antiperovskite TlY3C, In atom occupying a Tl lattice site (In_Tl), 1 in 8 / LDA (remark: doubtful: it includes the strain energy of another functional's geometry) / substitution energy -0.1 eV
delta-molybdenum mononitride in P6_3mc, #186, C atom occupying a N lattice site (C_N) (site 2 of 2), 1 in 16 / r²SCAN / substitution energy 1.1 eV
ordered Ga0.4Al0.6Sb in C2, #5, Si atom occupying a Ga lattice site (Si_Ga), 1 in 6 / PET-OMat-S (machine-learned potential) / substitution energy 1.0 eV
ordered Ga0.75Al0.25P in P-4m2, #115, Si atom occupying a P lattice site (Si_P) (next to 4 Ga), 1 in 16 / rSCAN (remark: doubtful: it includes the strain energy of another functional's geometry) / substitution energy 2.1 eV
WMoC2 in P-3m1, S substituting for C, 1 in 18 / GGA-PBE (remark: doubtful: it includes the strain energy of another functional's geometry) / substitution energy 0.1 eV
CsCl-type HgCa in Pm-3m, #221, Ga atom occupying a Hg lattice site (Ga_Hg), 1 in 16 / GGA-PBEsol / substitution energy 0.4 eV
CoPtO2 in R-3m, #166, Fe atom occupying a Co lattice site (Fe_Co), 1 in 7 / GGA-PBEsol / substitution energy 0.0 eV
1T-platinum diselenide in P-3m1, #164, In atom occupying a Pt lattice site (In_Pt), 1 in 9 / PET-OMat-S (machine-learned potential) (remark: doubtful: it includes the strain energy of another functional's geometry) / substitution energy 0.4 eV
Li2PtOsO6 in R-3, Nb substituting for Os, 1 in 4 / PET-OMAD-S (machine-learned potential) / substitution energy -5.5 eV
NbWS2Se2 in P3m1, #156, P atom occupying a Se lattice site (P_Se) (next to 3 Nb), 1 in 8 / PBE+D3(BJ) / substitution energy 1.5 eV
BaCaSb4 in Pm, Ge substituting for Sb (site 4 of 4), 1 in 16 / r²SCAN (remark: doubtful: it includes the strain energy of another functional's geometry) / substitution energy 0.3 eV
YAl3N4 in C2/m, Ti substituting for Al (6-fold site), 1 in 12 / GGA-PBE / substitution energy -0.4 eV
alpha-PbO2-type germanium dioxide, N atom occupying an O lattice site (N_O), 1 in 16 / SevenNet-0 (machine-learned potential) / substitution energy 4.6 eV
3R-calcium disilicide, Ga atom occupying a Si lattice site (Ga_Si), under -1.2% of biaxial strain in the (0001) plane, 1 in 32 / GGA-PBEsol / substitution energy 0.3 eV
MoVSTe3 in P3m1, #156, Br atom occupying a Te lattice site (Br_Te) (site 2 of 3), 1 in 12 / r²SCAN (remark: doubtful: it includes the strain energy of another functional's geometry) / substitution energy -0.7 eV
MoTaS2Se2 in P3m1, #156, I atom occupying a S lattice site (I_S) (next to 3 Ta), 1 in 8 / r²SCAN+rVV10 (remark: doubtful: it includes the strain energy of another functional's geometry) / substitution energy 0.6 eV
CsAlO2 in Fd-3m, Zn substituting for Al, 1 in 8 / SevenNet-0+D3(BJ) (machine-learned potential) / substitution energy 6.0 eV
GeSi2C2Sn in P3m1, P substituting for Si (next to 4 C), 1 in 8 / PET-OMat-S (machine-learned potential) / substitution energy 1.5 eV
Co4NbTi in F-43m, #216, Ta atom occupying a Nb lattice site (Ta_Nb), 1 in 4 / GGA-PBE / substitution energy -0.2 eV
Mo7TiN8 in P3m1, #156, C atom occupying a N lattice site (C_N) (site 2 of 4), 1 in 16 / GGA-PBE / substitution energy 0.8 eV
ordered Ge0.25Si0.75O2 in Immm, #71, Ag atom occupying a Si lattice site (Ag_Si) (site 1 of 2), 1 in 9 / MACE-MPA-0 (machine-learned potential) / substitution energy 10.1 eV
ordered Cs0.5Rb0.5SbO3 in Fm-3m, #225, Ba atom occupying a Rb lattice site (Ba_Rb), 1 in 4 / PET-OMat-S (machine-learned potential) / substitution energy -4.5 eV
GeSi7 in R3, Al substituting for Si (site 1 of 3), under -1.5% of biaxial strain in the (0001) plane ({111} on the underlying cubic axes), 1 in 28 / GGA-PBE / substitution energy 0.2 eV
ordered MoS0.5Se1.5 in P3m1, #156, P atom occupying a S lattice site (P_S), 1 in 4 / LDA (remark: doubtful: it includes the strain energy of another functional's geometry) / substitution energy 1.6 eV
ordered Sc0.25In0.25Al0.5N in I-4, #82, Pb atom occupying an In lattice site (Pb_In), 1 in 4 / LDA (remark: doubtful: it includes the strain energy of another functional's geometry) / substitution energy 2.4 eV
Si4GeC3 in P-43m, N substituting for Ge, 1 in 4 / GGA-PBEsol (remark: doubtful: it includes the strain energy of another functional's geometry) / substitution energy -4.8 eV
B2S2Te in I4_1md, #109, Sn atom occupying a B lattice site (Sn_B), 1 in 12 / PBE+D3(BJ) (remark: doubtful: it includes the strain energy of another functional's geometry) / substitution energy 1.7 eV
LaBa3As2 in C2/m, #12, Pb atom occupying an As lattice site (Pb_As), 1 in 10 / GGA-PBE (remark: doubtful: it includes the strain energy of another functional's geometry) / substitution energy 1.3 eV
GeSi2N4 in R3m, #160, Sb atom occupying a Ge lattice site (Sb_Ge) (4-fold site), 1 in 4 / LAK (remark: doubtful: it includes the strain energy of another functional's geometry) / substitution energy 4.5 eV
PbCdLi2 in Fm-3m, #225, Mg atom occupying a Cd lattice site (Mg_Cd), 1 in 8 / PBE+D3(BJ) (remark: doubtful: it includes the strain energy of another functional's geometry) / substitution energy 0.0 eV
In4PAs3 in R3m, S substituting for As (site 1 of 3), 1 in 12 / PET-OMat-S (machine-learned potential) / substitution energy -0.5 eV
ordered GeS1.5Se0.5, As atom occupying a Se lattice site (As_Se) in a sheet, 1 in 6 / GGA-PBEsol (remark: doubtful) / substitution energy 1.0 eV